Calculated properties

rev-vdW-DF2//r2SCAN+rVV10 run on Ir(100) + 3.4 I/nm² (adsorbed on the bare surface), reaction 1/2 I2(g) → I(surface), lateral cell area of 1.18 nm² (remark: r2SCAN+rVV10 missed its lab check) finished: average reaction energy from zero to this coverage = -2.32 eV, incremental reaction energy, averaged from 0.9 per nm² up to this coverage = -2.28 eV
rev-vdW-DF2//r2SCAN+rVV10 run on Ge(100)-(2×1), with one Cl on each dimer atom, after adsorbing 12.5 O per nm², reaction H2O(g) → O(surface) + H2(g), 1.28 nm² cell (remark: r2SCAN+rVV10 missed its lab check on metals; a rebuilt layer, which a real surface needn't reach) finished: average reaction energy from zero to this coverage = 0.04 eV
r2SCAN+rVV10 run on initially bare (100) surface of ZrN after replacing 7.2 N per nm² with 3 F each, reaction N(surface) + 3 HF(g) → 3 F(surface) + NH3(g), lateral cell area of 0.84 nm² (remark: not checked against measurements; a rebuilt layer, which a real surface needn't reach) finished: average reaction energy from zero to this coverage = -4.12 eV, incremental reaction energy, averaged from 4.8 per nm² up to this coverage = -3.76 eV
r2SCAN+rVV10 run on GaN(10-10), with one F on each top Ga and one H on each top N, after adsorbing 8.1 HF per nm², reaction HF(g) → HF(surface, split or whole), 0.99 nm² cell (remark: not checked against measurements; a rebuilt layer, which a real surface needn't reach) finished: average reaction energy from zero to this coverage = -0.87 eV, incremental reaction energy, averaged from 6.1 per nm² up to this coverage = -0.90 eV